Computed values

hydroxylated bixbyite Y2O3(111) (3.1 bridging OH per nm²) with adsorbed C2H4 (intact molecule, surface coverage 0.52 nm^-2) was studied in RPBE-D3//r²SCAN+rVV10 (remark: not checked against measurements), where its ΔE_ads (negative means binding) equals -0.46 eV. Within RPBE//rev-vdW-DF2, TaBr5 adsorbed on Si-terminated TaSi2(10-12) precovered with 3.9 N(CH3)2 per nm² (1.53 nm² cell) (remark: the same calculation in rev-vdW-DF2 missed its lab check on clean surfaces; it may split as it lands) is found to have a binding energy to the surface (negative if bound) of 0.13 eV. Within rev-vdW-DF2//r²SCAN+rVV10, SiH2Cl2 adsorbed on bare α-Al2O3(1-102) (coverage 0.82 per nm², intact) (remark: not checked against measurements) is found to have a ΔE_ads (negative means binding) of -1.99 eV. Within RPBE//rev-vdW-DF2, CH3CCH on Al-terminated NiAl(100) (remark: the same calculation in rev-vdW-DF2 missed its lab check) is found to have a binding energy to the surface (negative if bound) of -2.15 eV and a formation energy with CH4(g) and H2(g) as reference states of 2.82 eV. Si(CH3)3(N(C(CH3)(NCH3))(CH3))/Ni(111) was studied in optB88-vdW//rev-vdW-DF2 (remark: the same calculation in rev-vdW-DF2 missed its lab check), where its binding energy to the surface (negative if bound) equals -1.55 eV and its formation energy relative to CH4(g), NH3(g), SiH4(g) and H2(g) equals 3.27 eV. Si2H6 adsorbed on Ru(0001) precovered with 3.1 Me-amd per nm² (1.59 nm² cell, Me-amd: N,N'-dimethylacetamidinate) was studied in RPBE//rev-vdW-DF2 (remark: the same calculation in rev-vdW-DF2 missed its lab check on clean surfaces; an adsorbed state may be short-lived; only a state on top of the layer, and a chemisorbed one may have been missed; it may split as it lands), where its binding energy to the surface (negative if bound) equals 0.24 eV. Within rev-vdW-DF2, Al(CH3)3 adsorbed on (CH3)3CN-precovered Mo(321) with 3.0 (CH3)3CN per nm² (1.67 nm² surface supercell) (remark: this method missed its lab check on clean surfaces; it may split as it lands; the layer has a lower arrangement that the search missed; the search may have missed a lower arrangement of the layer) is found to have a binding energy to the surface (negative if bound) of -1.13 eV. Within RPBE//rev-vdW-DF2, CO adsorbed on Si-terminated PtSi(011) (axes b < a < c) precovered with 15.8 Si per nm² (1.58 nm² cell) (remark: the same calculation in rev-vdW-DF2 missed its lab check on clean surfaces; the surface itself rearranges; the search may have missed a lower arrangement of the layer) is found to have a binding energy to the surface (negative if bound) of -0.28 eV and an adsorption energy penalty vs. the clean surface (positive = weaker binding) of 0.06 eV. Within optB88-vdW//rev-vdW-DF2, atomic Cl adsorbed on Al/Cu-terminated θ-CuAl2(101) (remark: the same calculation in rev-vdW-DF2 missed its lab check) is found to have a binding energy to the surface (negative if bound) of -3.81 eV and a formation energy with HCl(g) and H2(g) as reference states of -1.61 eV. Within RPBE//rev-vdW-DF2, HfCp2Cl2 adsorbed on Si-terminated HfSi(210) (axes b < c < a) (remark: the same calculation in rev-vdW-DF2 missed its lab check) is found to have a binding energy to the surface (negative if bound) of -0.21 eV and a ΔE_f [Hf(s), CH4(g), HCl(g), H2(g) reference] of 8.26 eV. WF6 on AlN(0001) carrying F at a 3:4 ratio to the top Al atoms (intact molecule, surface coverage 1.00 nm^-2) was studied in RPBE-D3//r²SCAN+rVV10 (remark: not checked against measurements; the slab has an unscreened polarization field; a bond of the surface opens), where its ΔE_ads (negative means binding) equals -1.50 eV. IrCl3 adsorbed on Si-terminated IrSi(011) (axes b < a < c) carrying 12.7 preadsorbed H per nm² (1.57 nm² surface supercell) was studied in optB88-vdW//rev-vdW-DF2 (remark: the same calculation in rev-vdW-DF2 missed its lab check on clean surfaces; it may split as it lands), where its binding energy to the surface (negative if bound) equals -3.93 eV. SiMe3(NMe2) adsorbed on Si(111), with one OH on each top Si atom (intact molecule, surface coverage 0.87 nm^-2) was studied in RPBE-D3//r²SCAN+rVV10 (remark: not checked against measurements; an idealized termination), where its ΔE_ads (negative means binding) equals -0.72 eV. Within RPBE//rev-vdW-DF2, Al(CH3)3* on Al-terminated RuAl(100) precovered by CO* at 11.2 nm⁻² (1.07 nm² surface supercell) (remark: the same calculation in rev-vdW-DF2 missed its lab check on clean surfaces; it may split as it lands) is found to have a binding energy to the surface (negative if bound) of 0.13 eV. Within rev-vdW-DF2//r²SCAN+rVV10, GaMe3 adsorbed on bare tetragonal SrTiO3(001), TiO2-ended (coverage 0.83 per nm², intact) (remark: not checked against measurements; the real surface's reconstruction is left out) is found to have a ΔE_ads (negative means binding) of -1.17 eV. CO adsorption on SH- and H-covered Ge(100)-2×1, one SH and one H per dimer, all SH on the same side of the row (intact molecule, surface coverage 0.78 nm^-2) was studied in RPBE-D3//r²SCAN+rVV10 (remark: not checked against measurements), where its ΔE_ads (negative means binding) equals -0.12 eV. Within r²SCAN+rVV10//rev-vdW-DF2, CH3 adsorbed on the (111) face of rhodium after preadsorption of 1.9 C5H4CH3 groups per nm² (1.57 nm² surface supercell) (remark: the same calculation in rev-vdW-DF2 missed its lab check on clean surfaces; the slab's lower magnetic state isn't used) is found to have a binding energy to the surface (negative if bound) of -1.90 eV. SiH(NMe2)3 adsorbed on GaN(0001), with OH on three in four of the top Ga atoms and H2O on the rest (coverage 0.95 per nm², intact) was studied in rev-vdW-DF2//r²SCAN+rVV10 (remark: not checked against measurements; the slab has an unscreened polarization field; the surface is metastable, as it has a lower form), where its ΔE_ads (negative means binding) equals -0.57 eV. SiH3Cl adsorbed on Ru/Si-terminated CsCl-type RuSi(110) precovered with 3.1 PF3 per nm² (0.97 nm² surface supercell) was studied in optB88-vdW//rev-vdW-DF2 (remark: the same calculation in rev-vdW-DF2 missed its lab check on clean surfaces; it may split as it lands), where its binding energy to the surface (negative if bound) equals -1.19 eV. Within rev-vdW-DF2, adsorbed CH3NH2 on Si/Ti-terminated Ti5Si3(0001) (remark: this method missed its lab check; the program warned about an electronic state) is found to have a binding energy to the surface (negative if bound) of -1.42 eV and a formation energy relative to CH4(g), NH3(g) and H2(g) of -0.38 eV. BF3 on hydroxylated β-Ga2O3(010) with 5.8 μ1-OH and 5.8 bridging OH per nm² (intact molecule, surface coverage 0.73 nm^-2) was studied in rev-vdW-DF2//r²SCAN+rVV10 (remark: not checked against measurements; a bond of the surface opens), where its ΔE_ads (negative means binding) equals -1.33 eV. IrH(CO)4 adsorbed on Ir(111) precovered with 5.8 NH per nm² (1.03 nm² cell) was studied in r²SCAN+rVV10//rev-vdW-DF2 (remark: the same calculation in rev-vdW-DF2 missed its lab check on clean surfaces; the layer rearranges into a higher form than its reference, and a lower one may exist; an adsorbed state may be short-lived), where its binding energy to the surface (negative if bound) equals -3.38 eV. Within r²SCAN+rVV10//rev-vdW-DF2, CH3_ad on the Al3Sc(111) facet terminated by both Al and Sc and already bearing Br adatoms at an areal density of 8.6 nm⁻² (1.16 nm² surface supercell) (remark: the same calculation in rev-vdW-DF2 missed its lab check on clean surfaces) is found to have a binding energy to the surface (negative if bound) of -1.28 eV and an adsorption energy penalty vs. the clean surface (positive = weaker binding) of 0.79 eV. Si3H8 adsorbed on Co/Si-terminated CoSi(100) precovered with 1.3 iPr-amd per nm² (1.56 nm² cell, iPr-amd: N,N'-diisopropylacetamidinate) was studied in RPBE//rev-vdW-DF2 (remark: the same calculation in rev-vdW-DF2 missed its lab check on clean surfaces; an adsorbate has partly split; an adsorbed state may be short-lived; it may split as it lands), where its binding energy to the surface (negative if bound) equals -1.08 eV.